rVV10 gives GaIn$_2$TeSe$_2$ (space group P3m1, no. 156) (+1.6% uniaxial strain along [11-20]) (remark: without LO-TO splitting) a highest zone-center phonon of 237 cm-1.
PET-MAD-S 1.6 (machine-learned potential) gives InPdTi$_6$ (space group Pm-3, no. 200) (remark: without LO-TO splitting) a highest zone-center phonon of 275 cm-1.